Formula; Case; Functional; Remark; Result
bare Cu(111); "reaction TiBr4 → TiBr3* + Br* at a full inhibitor layer of aniline (bound by aniline → C6H6N* + ½ H2; 5.4 per nm²), 1.48 nm² cell, gas at 10 Pa"; transition-state theory on r²SCAN+rVV10; "not checked against measurements; a surface atom is drawn up, over an unknown barrier; from a constrained structure, not a true saddle; includes a rearrangement of the surface; the inhibitors move aside, over an unknown barrier; the product can fall back, so it assumes a further step that takes 1 s; the top may be a constrained point on the way into the layer; the top of the way in, as none of the reaction's own was located; with estimated vibrations"; "log10 of the net rate per site in s⁻¹ at 250 °C, ignoring competing reactions -23.5; log10 of the net rate per site in s⁻¹ at 400 °C, ignoring competing reactions -18.3; log10 of the net rate per site in s⁻¹ at 550 °C, ignoring competing reactions -15.6"
clean Ru(0001); "reaction Ru(acac)3 → Ru(acac)2* + acac* (Ru(acac)3 = tris(acetylacetonato)ruthenium) at a full inhibitor layer of aniline (bound by aniline → C6H6N* + ½ H2; 1.9 per nm²), in-plane cell area 1.57 nm², pressure of the gas 10 Pa"; transition-state theory on rev-vdW-DF2//r²SCAN+rVV10; "not checked against measurements; an unconfirmed saddle; its electronic state is in doubt; the product can fall back, so it assumes a further step that takes 1 s; with estimated vibrations"; "log10 of the net rate per site in s⁻¹ at 150 °C, ignoring competing reactions -18.9; log10 of the net rate per site in s⁻¹ at 250 °C, ignoring competing reactions -18.9; log10 of the net rate per site in s⁻¹ at 350 °C, ignoring competing reactions -18.8"
clean Mo(110); "reaction C4H10O3P* → C4H10O2P* + O* at a full inhibitor layer of butylphosphonic acid (bound by BuPO3H2 → PC4H10O3* + ½ H2; 5.9 per nm²), in-plane cell area 1.54 nm²"; transition-state theory on optB88-vdW//r²SCAN+rVV10; "r2SCAN+rVV10 missed its lab check on layers' densities and losses; a structure isn't fully relaxed; faster ways of decomposing weren't searched; other bonds change too; the product can fall back, so it assumes a further step that takes 1 s; the products may lie far above their lowest places; with estimated vibrations"; "log10 of the net rate per site in s⁻¹ at 250 °C, ignoring competing reactions -0.8; log10 of the net rate per site in s⁻¹ at 350 °C, ignoring competing reactions -0.6; log10 of the net rate per site in s⁻¹ at 450 °C, ignoring competing reactions -0.5"
bare TiN(100); "reaction RuCpEt(CO)2 → Ru(C5H5)(CO)2* + Et* (RuCpEt(CO)2 = dicarbonyl(cyclopentadienyl)(ethyl)ruthenium) at a full inhibitor layer of aniline (bound by aniline → C6H6N* + ½ H2; 4.5 per nm²), less one molecule per cell,, 1.78 nm² cell, gas at 10 Pa"; transition-state theory on r²SCAN+rVV10; "not checked against measurements; the product can fall back, so it assumes a further step that takes 1 s; with estimated vibrations"; "log10 of the net rate per site in s⁻¹ at 150 °C, ignoring competing reactions -15.1; log10 of the net rate per site in s⁻¹ at 250 °C, ignoring competing reactions -15.1; log10 of the net rate per site in s⁻¹ at 350 °C, ignoring competing reactions -15.0"
Si0.5Ge0.5(100) with Si–Ge dimers each carrying OH on the Si and H on the Ge, the OH alternating sides along the row; "reaction O-[C3H9Si]* + MoO2Cl2 → O-MoOCl2(O[C3H9Si])* at a full inhibitor layer of (dimethylamino)trimethylsilane (bound by SiMe3(NMe2) + H* → SiC3H9* + C2H7N; 3.3 per nm²), less one molecule per cell,, in-plane cell area 1.22 nm², pressure of the gas 10 Pa"; transition-state theory on rev-vdW-DF2//r²SCAN+rVV10; "not checked against measurements; one random arrangement of the alloy; the product can fall back, so it assumes a further step that takes 1 s; with estimated vibrations"; "log10 of the net rate per site in s⁻¹ at 250 °C, ignoring competing reactions -12.5; log10 of the net rate per site in s⁻¹ at 400 °C, ignoring competing reactions -12.9; log10 of the net rate per site in s⁻¹ at 550 °C, ignoring competing reactions -13.2"
model SiOCH: methylated a-SiO2, 2.8 Si-CH3 nm⁻², 1.4 OH nm⁻²; "reaction Co(CO)3(NO) → Co(CO)2(NO)* + CO at a full inhibitor layer of (dimethylamino)trimethylsilane (bound by SiMe3(NMe2) + H* → SiC3H9* + C2H7N; 0.7 per nm²), in-plane cell area 1.45 nm², pressure of the gas 10 Pa"; transition-state theory on r²SCAN+rVV10; "not checked against measurements; from a constrained structure, not a true saddle; one patch of a glass that a learned potential made; the slab may have a lower form; with estimated vibrations"; "log10 of the net rate per site in s⁻¹ at 150 °C, ignoring competing reactions -12.7; log10 of the net rate per site in s⁻¹ at 250 °C, ignoring competing reactions -10.2; log10 of the net rate per site in s⁻¹ at 350 °C, ignoring competing reactions -8.4"
OH-terminated amorphous TiO2 (4.1 OH nm⁻²); reaction O-H* + Ru(EtCp)(dmpd) → O-Ru(EtCp)* + Hdmpd (Ru(EtCp)(dmpd) = (2,4-dimethylpentadienyl)(ethylcyclopentadienyl)ruthenium), in-plane cell area 1.46 nm², pressure of the gas 10 Pa; transition-state theory on rev-vdW-DF2//r²SCAN+rVV10; "this method missed its lab check on sticking probabilities; a lower path may exist; an upper limit; one patch of a glass that a learned potential made"; "log10 of the net rate per site in s⁻¹ at 150 °C, ignoring competing reactions 0.6; log10 of the net rate per site in s⁻¹ at 250 °C, ignoring competing reactions 1.0; log10 of the net rate per site in s⁻¹ at 350 °C, ignoring competing reactions 0.6; log10 of the net rate per site in s⁻¹ at 450 °C, ignoring competing reactions 0.3"
OH-terminated amorphous HfO2 (6.7 OH nm⁻²); "reaction O-H* + HfCp(NMe2)3 → O-Hf(C5H5)(NMe2)2* + HNMe2 (HfCp(NMe2)3 = (cyclopentadienyl)tris(dimethylamido)hafnium) at a full inhibitor layer of trimethoxy(phenyl)silane (bound by SiPh(OMe)3 + H* → SiC8H11O2* + CH4O; 2.5 per nm²), in-plane cell area 1.19 nm², pressure of the gas 10 Pa"; transition-state theory on HSE06-D3(BJ)//r²SCAN+rVV10; "not checked against measurements; a structure isn't fully relaxed; from a constrained structure, not a true saddle; one patch of a glass that a learned potential made; the final products' energy is unknown; with estimated vibrations"; "log10 of the net rate per site in s⁻¹ at 150 °C, ignoring competing reactions -70.3; log10 of the net rate per site in s⁻¹ at 250 °C, ignoring competing reactions -58.3; log10 of the net rate per site in s⁻¹ at 350 °C, ignoring competing reactions -50.1"